Simulation summary

crystal & case & theory & remark & result \\
\hline
Ge-Si bond breaking by OH⁻(aq) in SiGe modeled as a GeHF$_2$-SiH$_3$ cluster & 3 additional explicit water molecules, 1 M etchant, associative mechanism & ωB97M-V/SMD//B3LYP-D4 & this method missed its lab check & ΔG$_{RC}$ relative to isolated reactants (T = 25 °C) 31.5 kJ mol⁻¹; G$_{rel}$ of the 1st intermediate (adduct, T = 25 °C, referenced to separated reactants) -49.7 kJ mol⁻¹; ΔG(IM2) relative to isolated reactants (bond cleaved, new group on central atom, T = 25 °C) 78.5 kJ mol⁻¹; Gibbs free energy of the product complex relative to the separated reactants at 25 °C -83.3 kJ mol⁻¹ \\
wet-etch reaction in which aqueous H$_2$F$_3$⁻ breaks the Si-Si bond of silicon modeled as a Si(SiH$_3$)$_2$(OH)-SiH$_3$ cluster & 3 additional explicit water molecules, 1 M etchant, associative mechanism & ωB97M-V/SMD//B3LYP-D4 & this method missed its lab check; in ωB97M-V/SMD it lies below a neighboring minimum, so is no barrier from that side & Gibbs free energy at 25 °C of the 3rd activated complex (Si-F bond making plus 5 hydrogen transfers) minus that of the isolated reactants 65.8 kJ mol⁻¹ \\
polar orthorhombic (Pca21) Hf0.5Zr0.5O2 with La on 12.5% of the cation sites and F on 6.25% of the anion sites & stress-free, one quasi-random Hf14Zr14La4O60F4 cell, uniform polarization reversal through the tetragonal structure & r2SCAN+rVV10 & the tetragonal structure is distorted & volume per cation at the transition state 35.40 Å³; calculated E$_{gap}$ (at the transition state) 4.63 eV \\
pair of neutral Be and Ta atoms in vacuum & different orbitals for different spins, lowest state found & scalar-relativistic r2SCAN & - & ⟨S^2⟩ at 1.6 Å separation 0.78; ⟨S^2⟩ at 1.8 Å separation 8.76; ⟨S^2⟩ at 2 Å separation 8.76; ⟨S^2⟩ at 2.2 Å separation 8.76 \\
gas-phase dissociative ionization e⁻ + ZrCp(OH) → Zr(OH)⁺ + Cp + 2 e⁻ & - & r2SCAN-D4//ωB97X-D3(BJ) & not checked against measurements & 0 K thermochemical limit for the reaction 10.63 eV \\
Rh(CH2CHCH2)(CO)2 adsorbed on Rh(111) & - & r2SCAN+rVV10//rev-vdW-DF2 & the same calculation in rev-vdW-DF2 missed its lab check on binding energies; the slab's lower magnetic state isn't used & harmonic free energy of adsorption at 10 Pa and 200 °C -2.34 eV; harmonic free energy of adsorption at 10 Pa and 300 °C -2.05 eV; harmonic free energy of adsorption at 10 Pa and 400 °C -1.76 eV \\
fluorinated anatase TiO2(101), with 5.2 terminal F and 5.2 bridging F per nm² & surface O atom (bonded to 3 Ti; 2.0 Å below the surface's top heavy atom; one of 6 alike) & r2SCAN on r2SCAN+rVV10 geometries & - & initial-state Bader charge of O (no core hole) -1.16 e; Bader charge of O with the core hole (hole charge included) -0.75 e \\
reaction Ru(cymene)* + O* → Ru(cyclo[C(CH(CH3)2)CHCHC(CH2)CHCH])* + OH* on Ru(0001) & cymene: p-cymene & r2SCAN+rVV10//rev-vdW-DF2 & this method puts whole depositions too far uphill & Δ$_r$E for separately adsorbed species 0.16 eV \\